Simulation summary

Crystal	Symmetry	Theory	Calculated energy band gap [eV]
KGa₃	I4̄m2, tetragonal	HSE06	0.6